DFT results

Compound, Case, Functional, Remark, O 1s BE shift (initial state only) vs. mean O BE of the defect-free film [eV], Initial-state O 1s core-level binding energy shift relative to the same atom in the defect-free structure [eV]
low-density amorphous InGaZnO4 (4.75 g/cm³), "O atom (bonded to 1 In and 3 Zn; 3.95 Å from the defect) at interstitial H (charge -1; as a hydroxyl; nearest metals Zn at 2.4 Å, In at 2.6 Å, In at 2.6 Å, In at 2.9 Å and Zn at 3.2 Å)", r²SCAN, "not checked against measurements; a learned potential made the glass; it may ionize in a larger cell; metals trap two of the electrons, and in HSE06 such forms are almost never as stable as charge +1; without the cell's charged background, about 0.2 eV higher per unit of positive charge; with the core hole its sign may differ", -0.77, -0.02